Calculated properties

HSE06 run on Ba5Sn6O15 (barium tin oxide) (space group P-3m1) finished: computed minimum direct energy gap = 2.63 eV, computed band-gap energy (incl. SOC) = 2.59 eV